Compound & Space group & Method & Result \\
\hline
Ni$_{5}$Zn$_{4}$In & P4/mmm, no. 123 & r2SCAN & electrons per atom (filled shells, In 5p) 2.6; band centre from the Fermi level (filled shells, In 5p) -4.29 eV \\
Pt$_{9}$ZnSb$_{2}$ & P4/mmm, no. 123 & r2SCAN & electrons per atom (filled shells, Pt 5d) 9.1; band centre from the Fermi level (filled shells, Pt 5d) -3.58 eV; electrons per atom (filled shells, Zn 3d) 10; band centre from the Fermi level (filled shells, Zn 3d) -7.38 eV; electrons per atom (filled shells, Sb 5s) 1.7; band centre from the Fermi level (filled shells, Sb 5s) -10.50 eV \\
Ag$_{6}$Ga & R$\bar{3}$m, no. 166 & r2SCAN & electrons per atom (filled shells, Ag 4d) 9.8; band centre from the Fermi level (filled shells, Ag 4d) -4.89 eV; electrons per atom (filled shells, Ga 4s) 1.5; band centre from the Fermi level (filled shells, Ga 4s) -6.38 eV; electrons per atom (filled shells, Ga 4p) 2.7; band centre from the Fermi level (filled shells, Ga 4p) -3.13 eV \\
C12H18Br2N2O2 & P-1 & r2SCAN+rVV10 & electrons per atom (filled shells, C 2p) 2.8; band centre from the valence band top (filled shells, C 2p) -5.41 eV; electrons per atom (filled shells, H 1s) 0.6; band centre from the valence band top (filled shells, H 1s) -6.02 eV; electrons per atom (filled shells, O 2p) 5.0; band centre from the valence band top (filled shells, O 2p) -3.59 eV \\
C$_{6}$H$_{4}$CuN$_{5}$ & P$\bar{1}$, no. 2 & r2SCAN+rVV10 & electrons per atom (filled shells, H 1s) 0.6; band centre from the valence band top (filled shells, H 1s) -7.09 eV \\
YPdCuSn & F-43m & r2SCAN & electrons per atom (filled shells, Y 4d) 2.3; band centre from the Fermi level (filled shells, Y 4d) -2.65 eV; electrons per atom (filled shells, Pd 4d) 9.3; band centre from the Fermi level (filled shells, Pd 4d) -3.24 eV; electrons per atom (filled shells, Cu 3d) 9.8; band centre from the Fermi level (filled shells, Cu 3d) -3.11 eV \\
Ca2CrVO7 & Cm & r2SCAN+U & electrons per atom (filled shells, Cr 3d) 3.9; band centre from the valence band top (filled shells, Cr 3d) -4.85 eV; electrons per atom (filled shells, V 3d) 2.9; band centre from the valence band top (filled shells, V 3d) -4.68 eV; electrons per atom (filled shells, O 2p) 4.9; band centre from the valence band top (filled shells, O 2p) -3.70 eV \\
LiCe2HO3 & Immm & r2SCAN & electrons per atom (filled shells, H 1s) 1.3; band centre from the valence band top (filled shells, H 1s) -4.58 eV \\
Pd$_{7}$Au$_{5}$ & C2/m, no. 12 & r2SCAN & electrons per atom (filled shells, Pd 4d) 9.4; band centre from the Fermi level (filled shells, Pd 4d) -2.04 eV; electrons per atom (filled shells, Au 5d) 9.7; band centre from the Fermi level (filled shells, Au 5d) -3.89 eV \\
Ca$_{3}$Au$_{2}$Zn$_{2}$As$_{4}$ & P$\bar{3}$m1, no. 164 & r2SCAN & electrons per atom (filled shells, Au 5d) 9.6; band centre from the Fermi level (filled shells, Au 5d) -5.53 eV; electrons per atom (filled shells, Zn 3d) 10; band centre from the Fermi level (filled shells, Zn 3d) -8.06 eV; electrons per atom (filled shells, As 4s) 1.8; band centre from the Fermi level (filled shells, As 4s) -11.70 eV \\
NbZn$_{7}$ & Fm$\bar{3}$m, no. 225 & r2SCAN & electrons per atom (filled shells, Nb 4d) 5.5; band centre from the Fermi level (filled shells, Nb 4d) -1.48 eV; electrons per atom (filled shells, Zn 3d) 10; band centre from the Fermi level (filled shells, Zn 3d) -7.33 eV \\
Y$_{2}$Bi$_{2}$O$_{7}$ & Fd$\bar{3}$m, no. 227 & r2SCAN & electrons per atom (filled shells, O 2p) 5.0; band centre from the Fermi level (filled shells, O 2p) -3.73 eV \\
CaCoF5 & C2/m & r2SCAN+U & electrons per atom (filled shells, Co 3d) 6.6; band centre from the valence band top (filled shells, Co 3d) -4.05 eV; electrons per atom (filled shells, F 2p) 5.7; band centre from the valence band top (filled shells, F 2p) -1.91 eV \\
Ni9Ge2Si & P4/mmm & r2SCAN & electrons per atom (filled shells, Si 3p) 3.0; band centre from the Fermi level (filled shells, Si 3p) -5.12 eV \\
Sr$_{3}$Zn$_{9}$Ga$_{2}$ & Immm, no. 71 & r2SCAN & electrons per atom (filled shells, Zn 3d) 10; band centre from the Fermi level (filled shells, Zn 3d) -7.49 eV; electrons per atom (filled shells, Ga 4s) 1.7; band centre from the Fermi level (filled shells, Ga 4s) -6.33 eV; electrons per atom (filled shells, Ga 4p) 3.4; band centre from the Fermi level (filled shells, Ga 4p) -2.75 eV \\
SrMg$_{2}$Pd$_{2}$Sn$_{2}$ & R$\bar{3}$m, no. 166 & r2SCAN & electrons per atom (filled shells, Pd 4d) 9.5; band centre from the Fermi level (filled shells, Pd 4d) -2.95 eV; electrons per atom (filled shells, Sn 5s) 1.6; band centre from the Fermi level (filled shells, Sn 5s) -7.32 eV; electrons per atom (filled shells, Sn 5p) 3.6; band centre from the Fermi level (filled shells, Sn 5p) -2.22 eV \\